Calculated properties

PBEsol run on CdMgZn2S2Se2 [P2] finished: polycrystalline longitudinal sound velocity = 4.554 km s⁻¹, transverse sound velocity v_t of the polycrystalline aggregate = 2.235 km s⁻¹, θ_D^el = 262.9 K
PBE+D3(BJ) run on Si2CGe [P63mc], (10-10) slab, 14.7 Å slab finished: workfunction = 5.10 eV